{"compound": "substitutional hydrogen on an oxygen site, H_O, in amorphous aluminum tin zinc oxide (Al:Sn:Zn = 1:2:4)", "system": "charge state 0, H bonded to two Zn atoms (1.60 and 1.73 Å), closest O 2.68 Å away from H", "method": "r2SCAN", "remark": "a learned potential made the glass", "q_Bader(H) [e]": -0.43}
{"compound": "O vacancy holding one H in amorphous In-Ge oxide (In:Ge = 5:1)", "system": "charge state 0, H bonded to two In atoms (1.93 and 2.05 Å), closest O 2.76 Å away from H", "method": "r2SCAN", "remark": "a learned potential made the glass", "q_Bader(H) [e]": -0.49}